First-principles data

Ir_Ta in a-Ta₄N₅, mean over sites by RPBE on r2SCAN geometries (remark: not checked against measurements; a learned potential made the glass; some hops differ from the host atom's; only 2 sites gave a value; sites were chosen for an easy hop of the host's atom) → binding energy of the solute–V_Ta pair at neighbouring sites (positive = bound) -0.60 eV
aqueous cleavage of the Ge-Si bond of GeH2-Si on an edge of a ten-atom cage cut from silicon and capped with H, as on a (100) face, with Si elsewhere (a cluster model of SiGe) by F⁻, 3 further explicit waters, etchant at 1 mol/L, direct path with no adduct by LC-ωPBE-D3(BJ)/SMD//B3LYP-D4 (remark: this method missed its lab check; ωB97M-V's barriers for Ge and SiGe are far above those from measured etch rates) → activation free energy at 25 °C (largest rise from the reactants or any earlier minimum) 176.9 kJ/mol, log10 of the Eyring rate constant per bond (s⁻¹) at 25 °C and 1 M etchant -18.2
cubic BAs (space group F-43m), As on B's site next to Be on B's site, in its lowest form at each charge by DD-r2SCAN (remark: not checked against measurements) → algebraically smallest eigenvalue of P_ij, the elastic dipole tensor, in the 0 charge state (positive if the crystal expands) 17.6 eV, intermediate eigenvalue of the elastic dipole tensor in charge state 0 (positive for lattice expansion) 22.2 eV, P_1 in the 0 charge state (elastic dipole principal values ordered P_1 ≥ P_2 ≥ P_3, positive for dilatation of the crystal) 22.2 eV
BSG (Si₃₀B₈O₇₂, B:Si = 4:15), one NH3 molecule, at one cell's lowest site, centred 2.13 Å from the nearest atom of the undisturbed glass, closest contact N to B 1.64 Å by r2SCAN on r2SCAN+rVV10 geometries (remark: not checked against measurements; the glass is a bond-switching model) → solution energy (relative to the free gas, negative if bound) -0.82 eV
rock salt ZnO with Ca on 41.7% of the cation sites, stress-free, one quasi-random Zn28Ca20O48 cell by r2SCAN (remark: the same calculation in r2SCAN+rVV10 missed its lab check) → energy relative to the wurtzite-type (B4) structure 2.1 meV per formula unit
bare AlN(10-10), etch step *Al + *NH2 + HBr(g) → *Al-Br + NH3(g) (HBr turning NH2 into NH3; once the site has reacted with 2 HBr), 0.93 nm² cell by HSE06-D3(BJ)//r2SCAN+rVV10 → calculated electronic band gap of the thin slab prior to the step, with surface states included 3.98 eV, highest occupied level of the slab relative to the vacuum level before reaction -7.35 eV, slab LUMO energy vs. vacuum before the reaction step -3.37 eV, calculated thin-slab E_gap incl. surface states after reaction and desorption of any volatile product 3.63 eV, vacuum-aligned highest occupied level of the product slab, free of gaseous products -6.85 eV, lowest unoccupied orbital energy ε_LUMO of the slab relative to E_vac (post-step, any volatile product removed) -3.22 eV
O vacancy with added H and Cl near the interface of SiO2 on Si(001) (model 2), 0.8 Å into the Si from interface 1 by HSE06 (remark: one site in one model) → net spin magnetic moment in charge state 0 0.00 μ_B
alpha-Al₂O₃, Si–Y complex (Si_Al–Y_Al), in its lowest form at each charge by HSE06 (remark: not checked against measurements) → ε(+1/-1) − E_VBM at ΔV/V = -1.5% (hydrostatic) 6.850 eV, ε(+1/-1) − E_VBM at ΔV/V = +1.5% (hydrostatic) 6.513 eV, ε(+1/-1) − E_VBM at -2% biaxial (001) strain 6.909 eV, ε(+1/-1) − E_VBM at +2% biaxial (001) strain 6.230 eV, ε(+1/-1) − E_VBM under [100] uniaxial stress at -1% strain 6.719 eV, ε(+1/-1) − E_VBM under [100] uniaxial stress at +1% strain 6.601 eV
amorphous In-Ga-Zn oxide (In:Ga:Zn = 2:3:1), In atom (bonded to 6 O; 3.29 Å from the defect) at interstitial H (charge -1; as H on metal; nearest metals Zn at 1.7 Å, Ga at 2.0 Å, In at 2.2 Å, In at 2.3 Å and Zn at 2.9 Å) by r2SCAN (remark: not checked against measurements; a learned potential made the glass; usually not the lowest form at this charge; without the cell's charged background, about 0.2 eV higher per unit of positive charge; with the core hole its sign may differ) → initial-state ΔBE(In 1s) vs. the In mean in the defect-free film -0.37 eV, In 1s BE shift (initial state only, same atom, defective minus pristine) -0.13 eV
amorphous In-Ga oxide (In:Ga = 1:5), O atom (bonded to 3 Ga at 1.85 to 1.90 Å), defect-free, quenched sample 5 by r2SCAN with semicore states (remark: such values missed their lab check; a learned potential made the glass) → NQCC C_Q for ¹⁷O 4.11 MHz
ordered Hf₀.₅Zr₀.₅O₂ (space group Pc), W–vacancy complex (W_Hf–V_O), polar orthorhombic phase, Hf and Zr in alternate (001) planes, charge 0, spin 1, on the O site with 2 Hf and 2 Zr at a mean 2.19 Å, about C1 symmetry, nucleus: Zr with 6 O at 2.04 to 2.36 Å, 3.3 Å from the atom with the most spin by DD-PBE0 on HSE06 geometries (remark: hardly checked against measurements for such a metal; the isotropic part lacks core polarization) → ⁹¹Zr dipolar hyperfine term T (A∥ = a_iso + 2T) 0.80 MHz
wurtzite-type Ga₀.₆₇Sc₀.₃₃N(0001) capacitor with Ir-terminated IrAl(001) electrodes at zero bias, 8 cation planes thick, ordered alloy with zigzag chains of the rarer cation, CsCl-type IrAl strained to fit the film, abrupt single-domain model by PBEsol with a finer k-mesh on r2SCAN+rVV10 geometries (remark: the same calculation in HSE06 missed its lab check) → n-type SBH (polarization away from the interface) 1.78 eV, electron barrier height for polarization directed toward the interface 1.63 eV, Schottky barrier for holes Φ_Bp (P away from the contact) 1.26 eV, hole injection barrier at the electrode to which the polarization points 1.41 eV